Computed values

Cu$_2$O(100) model of Cu native oxide with 5.6 bridging OH nm⁻² compared with amorphous SiO$_2$ with 4.1 OH nm⁻², initial uptake of bis(2,4-dimethylpentadienyl)ruthenium with no inhibitor, precursor gas at 10 Pa by transition-state theory on optB88-vdW//r2SCAN+rVV10 (no better than guessing on published processes) (remark: r2SCAN+rVV10 missed its lab check on sticking probabilities; first steps on ideal surfaces, not a film's selectivity; one patch of a glass that a learned potential made; the limits are for a further step that takes 1 s or no time; the slab has a lower form; this approach missed its lab check on selectivity; uptake on SiO2 is rough; uptake on oxidised Cu may be too low) → lower bound on log10 of the oxidized Cu:SiO$_2$ uptake-rate ratio at 150 °C -6.2, upper bound on log10(r$_{ox}$-Cu/r_SiO$_2$) at 150 °C -0.2